Simulation summary

V$_{4}$WRu, film with its surfaces parallel to the (110) planes, approximately 8 Å thick, with Os on the outermost Ru sites by DFT (r2SCAN) -> density of electronic states g(E) within roughly 0.2 eV on either side of the Fermi level 0.875 states/eV per atom
AuNiSb(110) slab (space group F$\bar{4}$3m), d$_{slab}$ = 8.5 Å by DFT (LDA) -> density of electronic states g(E) within roughly 0.2 eV on either side of the Fermi level 0.582 states/eV per atom
ScW(110) slab (space group P4/nmm), d$_{slab}$ = 9.1 Å by hybrid DFT (HSE06) -> density of electronic states g(E) within roughly 0.2 eV on either side of the Fermi level 0.624 states/eV per atom
ZrNiSi(001) slab (space group I4/mmm), d$_{slab}$ = 19.4 Å by rMS-RPBEl -> density of electronic states g(E) within roughly 0.2 eV on either side of the Fermi level 0.677 states/eV per atom
PtNi$_{2}$Si$_{4}$(11$\bar{2}$0) slab (space group R$\bar{3}$m), d$_{slab}$ = 3.7 Å by DFT (LDA) (remark: doubtful) -> density of electronic states g(E) within roughly 0.2 eV on either side of the Fermi level 0.662 states/eV per atom
CoGe2 (space group I4/mcm), (101) surface, 9.4 Å film by DFT (r2SCAN) -> density of electronic states g(E) within roughly 0.2 eV on either side of the Fermi level 0.579 states/eV per atom
U2Ir2Sn (space group P4/mbm) by PBEsol+SOC (remark: doubtful) -> density of electronic states g(E) within roughly 0.2 eV on either side of the Fermi level 1.999 states/eV per atom, largest on-site spin moment 0.529 μ_B, largest magnitude of the atomic orbital moment μ$_{L}$ 0.770 μ_B
RhCoCuAl$_{3}$(010) slab (space group Amm2), d$_{slab}$ = 4.1 Å by MS-B86bl -> density of electronic states g(E) within roughly 0.2 eV on either side of the Fermi level 0.586 states/eV per atom
Sc$_{2}$Hf$_{2}$Co$_{3}$(10$\bar{1}$1) slab (space group R$\bar{3}$m), d$_{slab}$ = 11.2 Å by DFT (r2SCAN) -> density of electronic states g(E) within roughly 0.2 eV on either side of the Fermi level 0.613 states/eV per atom
Rb$_{2}$NaHgF$_{6}$ (space group I4/m) by DFT-PBEsol -> density of electronic states g(E) within roughly 0.2 eV on either side of the Fermi level 0.838 states/eV per atom, G$_{VRH}$ 8.11 GPa, E$_{Hill}$ 22.69 GPa, second-order elastic constant C$_{11}$ 50.94 GPa, second-order elastic constant C$_{12}$ 26.17 GPa, second-order elastic constant C$_{13}$ 33.89 GPa
HfVGe(001) slab (space group P4/nmm), d$_{slab}$ = 21.6 Å by DFT-PBEsol -> density of electronic states g(E) within roughly 0.2 eV on either side of the Fermi level 0.765 states/eV per atom
Ti$_{3}$InS$_{6}$(11$\bar{2}$0) slab (space group R$\bar{3}$), d$_{slab}$ = 11.6 Å by DFT (r2SCAN) -> density of electronic states g(E) within roughly 0.2 eV on either side of the Fermi level 0.396 states/eV per atom
Ru$_{3}$CuAl$_{2}$(10$\bar{1}$0) slab (space group P$\bar{3}$m1), d$_{slab}$ = 14.5 Å by r2SCAN+D3(BJ)-ATM -> density of electronic states g(E) within roughly 0.2 eV on either side of the Fermi level 0.830 states/eV per atom
SrPt$_{2}$CuGa (space group I$\bar{4}$m2) by hybrid DFT (HSE06) -> density of electronic states g(E) within roughly 0.2 eV on either side of the Fermi level 0.325 states/eV per atom
AgZnGa(11$\bar{2}$0) slab (space group P3m1), d$_{slab}$ = 8.8 Å by DFT-PBEsol -> density of electronic states g(E) within roughly 0.2 eV on either side of the Fermi level 0.318 states/eV per atom
BaCu$_{2}$GaS$_{4}$(100) slab (space group I$\bar{4}$2m), d$_{slab}$ = 9.5 Å by DFT-PBEsol (remark: doubtful: the cell's symmetry or starting geometry may have kept it from a lower structure) -> density of electronic states g(E) within roughly 0.2 eV on either side of the Fermi level 0.632 states/eV per atom